DFT results

Task: estimate the PET-MAD-S 1.6 (machine-learned potential) result for AuCuIn [F-43m].
Answer: average volume per atom 20.2 Å3/atom

Task: estimate the r2SCAN meta-GGA result for TaW2CN2 [P-6m2] (on the lattice of TaNb2CN2).
Answer: resistivity ρ at 300 K 24.8 μΩ-cm

Q: What does PET-OMAD-S (machine-learned potential) give for Sc2InN3 [I4/mmm]?
A: The bulk modulus B is 191 GPa.

Task: estimate the DFT-LDA result for rhombohedral LaAlO3 [R-3c] (at a pressure of 3 GPa).
Answer: calculated direct band gap 3.825 eV
Experimentally, LaAlO3 (perovskite, R-3c) at ambient pressure has a band gap of 5.6 eV.